Simulation summary

compound & symmetry & functional & result \\
\hline
Hf$_2$ZrNi$_4$Sb$_4$ & I$\bar{4}$2m, #121 & r²SCAN shifted to the HSE06 gap & ordinary refractive index at 589 nm 5.23; index of refraction along c at a wavelength of 589 nm 5.38 \\
TiP$_2$S$_8$ & P$\bar{4}$n2, #118 & r²SCAN+rVV10 shifted to the HSE06 gap & ordinary refractive index at 589 nm 2.64; index of refraction along c at a wavelength of 589 nm 2.55 \\
Mg$_2$Nb$_2$O$_7$ & C2/m, #12 & r²SCAN shifted to the HSE06 gap & n (λ = 589 nm, E at 32° to a) 1.89; RI at 589 nm (20° from the c axis) 1.93; b-axis refractive index at 589 nm 1.98 \\
K$_3$UPu$_2$S$_6$ & C2/m, #12 & r²SCAN+rVV10 shifted to the HSE06 gap & n (λ = 589 nm, E at 6° to a) 2.15; b-axis refractive index at 589 nm 2.29; refractive index at 589 nm nearly normal to the ab plane 2.22 \\
Tl$_2$HgSiF$_6$ & C2/m, #12 & r²SCAN shifted to the HSE06 gap & refractive index along c* at a wavelength of 589 nm 1.85; b-axis refractive index at 589 nm 1.98; real part of the refractive index for E ∥ a at 589 nm 2.04 \\
Na2CrCl2F2 & P-1 & r²SCAN+U shifted to the HSE06 gap & principal refractive index at 589 nm (29° from b) 1.54; RI at 589 nm (51° from the c axis) 1.60; n (λ = 589 nm, E at 36° to a) 1.62 \\
BiS2 & C2/m & r²SCAN shifted to the HSE06 gap with spin–orbit coupling & refractive index along c* at a wavelength of 589 nm 3.34; real part of the refractive index for E ∥ a at 589 nm 3.65; b-axis refractive index at 589 nm 3.79 \\
K$_2$LiPSe$_4$ & Fddd, #70 & r²SCAN+rVV10 shifted to the HSE06 gap & real part of the refractive index for E ∥ a at 589 nm 2.15; b-axis refractive index at 589 nm 2.23; index of refraction along c at a wavelength of 589 nm 2.18 \\
CuNiFeF6 & P42nm & r²SCAN+U shifted to the HSE06 gap & ordinary refractive index at 589 nm 1.05; index of refraction along c at a wavelength of 589 nm 0.74 \\
Li$_2$Tl$_2$PuSe$_4$ & C2/m, #12 & r²SCAN+rVV10 shifted to the HSE06 gap & RI at 589 nm (almost normal to the bc plane) 2.79; RI at 589 nm (3° from the c axis) 3.00; principal refractive index at 589 nm (5° from b) 3.21 \\
Tl$_2$U$_3$NpO$_{12}$ & R$\bar{3}$m, #166 & r²SCAN shifted to the HSE06 gap & ordinary refractive index at 589 nm 2.04; index of refraction along c at a wavelength of 589 nm 2.13 \\
AgCu$_2$F$_8$ & I222, #23 & r²SCAN shifted to the HSE06 gap & real part of the refractive index for E ∥ a at 589 nm 2.94; b-axis refractive index at 589 nm 2.00; index of refraction along c at a wavelength of 589 nm 2.59 \\